Calculated properties

Q: What does HISS give for carbon substituting for oxygen together with added hydrogen near the amorphous HfO<sub>2</sub>/amorphous InGaZn<sub>4</sub>O<sub>7</sub> interface (6.2 Å into the amorphous InGaZn4O7 from interface 1) (remark: one site in one model; shallow levels aren't counted; includes a wider rearrangement of the stack)?
A: The equilibrium charge state over the entire bandgap of amorphous InGaZn<sub>4</sub>O<sub>7</sub> is 7 e.

Q: What does r2SCAN meta-GGA give for W_Zn point defect close to the interface of amorphous Al<sub>2</sub>O<sub>3</sub> on amorphous InGaZn<sub>4</sub>O<sub>7</sub> (2.7 Å into the amorphous InGaZn4O7 from interface 1) (remark: one site in one model; shallow levels aren't counted)?
A: The equilibrium charge state over the entire bandgap of amorphous InGaZn<sub>4</sub>O<sub>7</sub> is 4 e.